inward diffusion of H at the Si-terminated (10$\bar{1}$1) facet of the hexagonal phase of MoSi$_{2}$, the most weakly bound atom of an adsorbed layer of 9.8 H atoms/nm² (7 per cell), with the others left on the surface, from its most stable site on the surface to that up to 2.15 Å deep by rev-vdW-DF2 (remark: not checked against measurements) → overall classical barrier height (ZPE excluded) 1.30 eV, barrier zero-point correction ΔZPE -0.01 eV, rate prefactor ν at 300 °C 6.8e+12 s⁻¹
Si(100)-2×1 surface saturated with H–Si–Si–NH$_{2}$ dimers, all oriented the same way within a row, surface N atom (bonded to 2 H and Si, and to Ga of the adsorbate; donating an H bond to N; 0.1 Å below the adsorbate-free surface's top heavy atom) beside intact adsorbed GaEt3, coverage 0.85 per nm² by r2SCAN on r2SCAN+rVV10 geometries → Bader effective charge of nitrogen in the ground state -1.60 e, final-state Bader charge of N, including the core-hole charge -1.43 e
thermal ALD of Ir on Ir(111) from Ir(acac)(CO)2, then AlH3(N(CH3)3), doses: 10 Pa for 2 s then 100 Pa for 10 s, with 5 s purges, acac: acetylacetonate by a mean-field microkinetic model on optB88-vdW//rev-vdW-DF2 (worse than guessing on published processes) (remark: this model missed its lab check; the model has no sink for the precursor's carbon, so any that stays limits growth; the cycles deposit an excess of the co-reactant's metal, with solid IrAl favoured; the co-reactant alone keeps depositing its own metal) → net growth per cycle (GPC) of Ir at 200 °C 0.12 atoms/nm²
orthorhombic Pmc2₁ MgZnO$_{2}$ with Ga at 2.6×10²¹ cm⁻³ on 12.5% of Mg sites, ordered alloy, periodic array of neutral dopants, at the undoped r2SCAN lattice, no spin-orbit coupling by LAK on r2SCAN geometries (remark: the same calculation in HSE06 missed its lab check) → Fermi level position above the VBM 4.199 eV, blue shift of the absorption edge 1.370 eV, optical effective mass of electrons m*$_{opt}$ 0.602 mₑ, unscreened Drude plasma energy 2.46 eV
monoclinic (P21/c) ZrO2 with Eu on 12.5% of the cation sites and compensating vacancies on 3.12% of the O sites, stress-free, one quasi-random Zr28Eu4O62 cell by DFT (PBEsol) (remark: not checked against measurements) → shortest axis of the pseudocubic unit cell 5.183 angstrom, pseudocubic lattice parameter b$_{pc}$, with a$_{pc}$ ≤ b$_{pc}$ ≤ c$_{pc}$ 5.238 angstrom, longest pseudocubic lattice parameter 5.332 angstrom
transition state of the gas-phase ligand exchange Ir(acac)3 + BH3 → IrH(acac)2 + BH2OC(CH3)(CHC(CH3)(O)), singlet path, step 1 of 2; acac: acetylacetonate by ωB97X-D3(BJ) → imag. freq. (abs. value) 320 cm-1, Hirshfeld charge of the first reactant fragment 0.36 e
monoclinic HfO$_{2}$, $\mathrm{Ir_{Hf}}$, charge +2, spin 3/2, about C1 symmetry, nucleus: Ir with 6 O at 1.86 to 2.01 Å, part of the defect and with the most spin by PBEsol on HSE06 geometries (remark: transition-metal guests' couplings missed their lab check; the ground state is unsure; the orbital term is left out, and may be large; the isotropic part lacks core polarization) → anisotropic ¹⁹³Ir hyperfine constant b (A∥ = a + 2b) 1.40 MHz
TiN(100) surface without adsorbates, reaction Ta(NMe2)5 → Ta(NMe2)4* + NMe2* (dissociative adsorption), 1.16 nm² cell by RPBE//r2SCAN+rVV10 (remark: r2SCAN+rVV10 missed its lab check on barriers; crowded by its periodic images; its electronic state is in doubt; the path was followed in a higher electronic state) → activation barrier relative to the adsorbed state 0.49 eV, ΔE‡ measured from the infinitely separated reactants 2.82 eV, reverse activation barrier E$_{a}$(rev) 0.13 eV, overall activation energy, largest rise from any state to a later one 2.82 eV
a-InGaZnO$_{4}$ cooled at a rate of 3 × 10¹² K/s, O atom (neighbours Zn at 1.96 Å (which has 5 O), Zn at 1.99 Å (4 O), Zn at 2.00 Å (4 O), In at 2.21 Å (6 O)), defect-free, quenched sample 6, 1 eV broadening, energy scale calibrated to ZnO's measured peak by r2SCAN with a full core hole (remark: not checked against measurements; a learned potential made the glass) → O K-edge absorption intensity at the top of peak 1 of 3 (as a cross section) 1.01 Mb, O K-edge XAS peak cross-section (peak 2 of 3) 0.76 Mb, O K-edge XANES intensity at the top of peak 3 of 3 (as a cross section) 0.80 Mb
pristine Ta(110), ordered monolayer of the alkyne C20H38 (R-C≡CH → RCC* + ½ H2, R = octadecyl), 3.72 molecules per nm², 2 per cell by r2SCAN+rVV10 on rev-vdW-DF2 geometries (remark: not checked against measurements) → reaction energy per molecule relative to the uncoated surface and gas-phase molecules (negative = favorable) -5.81 eV, bare-substrate work function 5.01 eV
α-cristobalite SiO2(101) with 4.9 single silanols per nm², band of the Si-O stretch of O bonded to Hf and Si (mixed with the symmetric Hf-O stretch of O bonded to Hf and Si; the higher in wavenumber of 2 such; one mode per cell) at the reacting site after the step Hf-O-H* + SiH3(NiPr2) → Hf-O-SiH3* + HNiPr2 (earlier: HfCl4 binds at O-H and loses Cl as HCl, then H2O replaces the grafted group's Cl with OH, releasing HCl (three times)), 1.6 nm² cell by rev-vdW-DF2 (remark: such values missed their lab check in r2SCAN+rVV10; the product may have lower forms) → harmonic vibrational frequency 1039 cm-1
MnCl$_{2}$ (10$\bar{1}$4) surface, reaction Mn(en)* + 2 Cl* → Mn vacancy + MnCl2(en)(g) (en = ethylenediamine) at a top Mn atom (originally bonded to 5 Cl), 1.58 nm² cell by ωB97M-V//r2SCAN+rVV10 (remark: not checked against measurements) → E$_{des}$(etch product) 2.96 eV
bare W(110), Br atom (bonded to 3 W of the surface; one of 2 alike) of reacted TiBr4 (split into Br2Ti (on W) and 2 × Br (on W)), coverage 0.88 per nm² by r2SCAN on r2SCAN+rVV10 geometries (remark: other products may be lower) → Bader effective charge of bromine in the ground state -0.56 e, final-state Bader charge of Br, including the core-hole charge -0.09 e, screening electrons gained by the adsorbate with the core hole (Bader count, which overstates charge transfer) 0.61
baddeleyite (ZrO$_{2}$), $\mathrm{Nb_{Zr}}$-$\mathrm{C_{O}}$ pair, charge +3, on the O site with 3 Zr at 2.05 to 2.16 Å, atom: C with 2 O at 1.49 to 1.50 Å, 1 Nb at 2.03 Å and 2 Zr at 2.41 to 2.81 Å, part of the defect by PBEsol ΔSCF on r2SCAN geometries (remark: such values missed their lab check; less sure, as charge may have moved towards the hole) → C 1s XPS chemical shift vs. interstitial C (q = +4) -5.31 eV
hydroxylated bixbyite In2O3(111), with 3.4 bridging OH per nm², C atom (in C6H18N3Ti; bonded to 3 H and N; one of 6 alike) of the adsorbed product of the step O-H* + Ti(NMe2)4 → O-Ti(NMe2)3* + HNMe2, coverage 0.56 per nm² by PBEsol ΔSCF on r2SCAN+rVV10 geometries (remark: its lab check passed, but had no case like this; the product may have lower forms) → E$_{B}$(C 1s) (adsorbate-free surface E$_{vac}$ = 0, calibrated to one experimental line) 289.75 eV
CCCC(CF$_{3}$)O adsorbed on the Al/Cu-terminated (101) surface of θ-CuAl$_{2}$ by optB88-vdW//rev-vdW-DF2 (remark: the same calculation in rev-vdW-DF2 missed its lab check; the surface itself rearranges) → formation energy (gas-phase reference states: CH$_{4}$, H$_{2}$O, HF, H$_{2}$) 8.55 eV
the gas-phase protolysis SiHI2OH + H2O → SiI2(OH)2 + H2 by transition-state theory with Eckart tunneling on PW6B95-D3(BJ)//ωB97X-D3(BJ) (remark: the same calculation in ωB97M-V missed its lab check on rates) → log10 of the bimolecular rate constant in cm³/(molecule·s) at 100 °C (high-pressure limit) -31.7, log10 of the bimolecular rate constant in cm³/(molecule·s) at 200 °C (high-pressure limit) -28.0, log10 of the bimolecular rate constant in cm³/(molecule·s) at 300 °C (high-pressure limit) -25.6, log10 of the bimolecular rate constant in cm³/(molecule·s) at 400 °C (high-pressure limit) -23.8
a 3-layer stack of MoS2 in AbA BaB AbA stacking, sites lettered from the bottom, anions in capitals by optB86b-vdW (remark: not checked against measurements; this method probably binds layers somewhat too strongly) → binding energy per interface between layers 25.30 meV Å⁻²
Ru [Fm-3m], in compression along [100], other stresses relaxed by r2SCAN meta-GGA (remark: run without spin, though a magnetic state lies lower at the highest stress; past the first instability in r2SCAN) → relative volume change at 16% compressive strain -2.3 %
cubic MgZn$_{3}$Se$_{4}$ [#215], $\mathrm{Cr_{Zn}}$, an ordered alloy by r2SCAN meta-GGA → Cr site-projected magnetic moment inside the PAW augmentation sphere, defect charge 0 3.37 μB, Cr site-projected magnetic moment inside the PAW augmentation sphere, defect charge -1 3.75 μB
Si$_{2}$Cl$_{6}$(ads) → 2 SiCl$_{3}$(ads) on CoSi$_{2}$(111) (Si-terminated) with a preadsorbed Cl coverage of 8.1 nm⁻², 1.12 nm² cell by optB88-vdW//rev-vdW-DF2 (remark: the same calculation in rev-vdW-DF2 missed its lab check on clean surfaces' barriers; the barrier may be too high, as the path starts above the reactants' lowest state; the layer rearranges into a higher form than its reference, and a lower one may exist; only an estimate, as no saddle converged; further bonds break past the saddle) → E$_{a}$,app (from the gas-phase reactant) 5.38 eV
H-covered Ge(001)-2×1, reaction H* + H* → H2(g) (recombinative desorption) at neighbouring atoms of two dimers in one row (Ge-H and Si-H), 2.56 nm² cell by r2SCAN+rVV10 → transition-state interatomic distance of the H–H bond made in the reaction 0.82 angstrom, transition-state interatomic distance of the Ge–H bond broken in the reaction 2.23 angstrom, transition-state interatomic distance of the Si–H bond broken in the reaction 2.14 angstrom, lower bound on the magnitude of the imaginary frequency at the transition state 59 cm-1
the gas-phase protolysis SiHCl(CH3)2 + HCl → SiHCl2CH3 + CH4 by transition-state theory with Eckart tunneling on PBE0-D3(BJ)//ωB97X-D3(BJ) (remark: the same calculation in ωB97M-V missed its lab check on rates) → log10 of the bimolecular rate constant in cm³/(molecule·s) at 100 °C (high-pressure limit) -33.1, log10 of the bimolecular rate constant in cm³/(molecule·s) at 200 °C (high-pressure limit) -28.9, log10 of the bimolecular rate constant in cm³/(molecule·s) at 300 °C (high-pressure limit) -26.2, log10 of the bimolecular rate constant in cm³/(molecule·s) at 400 °C (high-pressure limit) -24.2
cleavage of the Cr(CO)$_{3}$(NH$_{3}$)–CO bond in gas-phase Cr(CO)$_{4}$(NH$_{3}$) by r2SCAN-D4//ωB97X-D3(BJ) (remark: not checked against measurements) → BDE at 0 K 1.76 eV
the aqueous cleavage of the Al-N bond of Al(NH2)2(NH3)-NHAl(NH2)2(NH3) (a cluster model of AlN) by HF, 3 further explicit waters, etchant at 1 mol/L, a path on which the metal first binds the new group by ωB97M-V/SMD//B3LYP-D4 (remark: this method missed its lab check; includes the metal's uptake of water; the metal may hold too few waters; forms with a further bridge, which can be much lower, were left out) → Gibbs free energy of the reactant complex relative to the separated reactants at 25 °C -260.5 kJ mol⁻¹, Gibbs energy of activation Δ‡G for TS1 measured from the isolated reactants (formation of the Al-F bond, 25 °C) -218.2 kJ mol⁻¹, Gibbs free energy of the intermediate (bond intact, new non-water ligand on the metal) relative to the separated reactants at 25 °C -266.7 kJ mol⁻¹, G(TS2) − G(separated reactants) for the Al–N bond-breaking step at 25 °C -221.0 kJ mol⁻¹, free energy of the product complex with respect to the isolated reactants at 25 °C -280.3 kJ mol⁻¹
defect complex of N_O and H near the interface of amorphous HfO$_{2}$ on amorphous In$_{3}$GaZn$_{2}$O$_{8}$, 0.5 Å into the amorphous In3GaZn2O8 from interface 1 by r2SCAN meta-GGA (remark: one site in one model; a metastable level in HSE06; the glass itself may hold the carrier; the passivant doesn't stay bonded at the defect; a nearby site is lower; a lower state of another sort isn't counted; includes a wider rearrangement of the stack; the same calculation in HSE06 missed its lab check) → E(+5/+4) − E$_{V}$, with E$_{V}$ of amorphous In$_{3}$GaZn$_{2}$O$_{8}$ 0.32 eV, E(+4/+3) − E$_{V}$, with E$_{V}$ of amorphous In$_{3}$GaZn$_{2}$O$_{8}$ 1.01 eV
reaction Rh(acac)(cod)* → Rh(cod)* + acac* on Rh(111) precovered with 7.6 O per nm², 1.57 nm² cell, acac: acetylacetonate, cod: 1,5-cyclooctadiene by optB88-vdW//rev-vdW-DF2 (remark: the same calculation in rev-vdW-DF2 missed its lab check on clean surfaces' barriers; the layer rearranges into a higher form than its reference, and a lower one may exist; the layer has a lower arrangement that the search missed; the search may have missed a lower arrangement of the layer) → transition-state energy relative to the adsorbed reactant 1.05 eV
zinc-blende AlP [F-43m], Pt on Al's site by DD-RSH-CAM → nearest-neighbor Pt-P distance (charge state +2) 2.32 angstrom, platinum displacement from the lattice site in the +2 charge state 0.04 angstrom, nearest-neighbor Pt-P distance (charge state +1) 2.31 angstrom, platinum displacement from the lattice site in the +1 charge state 0.22 angstrom, nearest-neighbor Pt-P distance (charge state 0) 2.33 angstrom, platinum displacement from the lattice site in the 0 charge state 0.16 angstrom
gas-phase ligand exchange Rh(acac)(cod) + SiH2Cl2 → RhH(cod) + SiHCl2OC(CH3)(CHC(CH3)(O)), acac: acetylacetonate, cod: 1,5-cyclooctadiene by PW6B95-D3(BJ) on a saddle from the learned potential OrbMol-v2 (remark: not checked against measurements; DFT didn't confirm this saddle) → E$_{el}$(TS) − ΣE_el(isolated reactants) for the singlet path 96.3 kJ mol⁻¹
V_O+F near the interface of Al$_{2}$O$_{3}$ and Ga-terminated GaAs(001), 0.1 Å into the amorphous Al2O3 from interface 1, the upper cation-terminated (001) face of GaAs against Al2O3 by HSE06 hybrid DFT (remark: one site in one model; a metastable level; this method missed its lab check) → Fermi level position above the GaAs VBM where the stable charge state changes between 0 and -1 0.47 eV
trigonal V$_{2}$N [#162], interstitial platinum ($\mathrm{Pt_{i}}$) diffusion by RPBE on r2SCAN geometries (remark: not checked against measurements) → barrier to migration parallel to the (001) plane 2.59 eV, activation energy for migration in three dimensions 2.88 eV, dissolution energy of Pt at the rate-limiting saddle point (reference: bulk platinum) 7.10 eV
alpha-Al2O3 [R-3c], La on Al's site next to a vacancy of O, charge +2 by r2SCAN meta-GGA (remark: such values missed their lab check) → initial-state ΔBE(O 1s) vs. defect-free crystal (single atom at r = 3.1 Å from defect center) 0.39 eV, initial-state ΔBE(O 1s) vs. defect-free crystal (single atom at r = 3.2 Å from defect center) 1.17 eV, initial-state ΔBE(O 1s) vs. defect-free crystal (single atom at r = 3.4 Å from defect center) 0.92 eV, initial-state O 1s ΔBE referenced to the defect-free host (1 atom, distance to defect center 3.6 Å, algebraic minimum over 2 nonequivalent sites at that distance) 1.04 eV, initial-state O 1s core-level shift (CLS, binding-energy scale) from pristine bulk for one atom in the shell 3.6 Å from the defect center, higher in value of the shell's 2 site classes 1.12 eV, initial-state O 1s ΔBE referenced to the defect-free host (1 atom, distance to defect center 3.7 Å, algebraic minimum over 2 nonequivalent sites at that distance) 0.27 eV